| Compound | System | Theory | Remark | Elastic stiffness C44 [GPa] | Elastic stiffness C55 [GPa] | Elastic stiffness C66 [GPa] |
|---|---|---|---|---|---|---|
| polar orthorhombic (Pca21) Hf0.5Zr0.5O2 with Ho on 6.25% of the cation sites and compensating vacancies on 1.56% of the O sites | stress-free, one quasi-random Hf15Zr15Ho2O63 cell, single domain, axis 1 the long one and 3 along the polarization as counted from fluorite | LDA | not checked against measurements | 85 | 85 | 121 |
| polar o-ZrO2 with 6.25% of the cations replaced by Ga and 1.56% of the O sites left vacant as compensation | (001) film at +1% biaxial strain, one quasi-random Zr30Ga2O63 cell, single domain, axis 1 the long one and 3 along the polarization as counted from fluorite | r2SCAN+rVV10 | not checked against measurements | 70 | 52 | 86 |
| polar orthorhombic (Pca2_1) ZrO2, Y on 12.5% of cation sites, Ge on 6.25% of cation sites, compensating O vacancies on 3.12% of O sites | stress-free, one quasi-random Zr26Y4Ge2O62 cell, single domain, axis 1 the long one and 3 along the polarization as counted from fluorite | r2SCAN | not checked against measurements; the polar phase is strongly distorted | 56 | 57 | 84 |
| polar o-ZrO2 with 3.12% of the cations replaced by Ni and 1.56% of the O sites left vacant as compensation | stress-free, one quasi-random Zr31NiO63 cell, single domain, axis 1 the long one and 3 along the polarization as counted from fluorite | r2SCAN | not checked against measurements | 80 | 76 | 109 |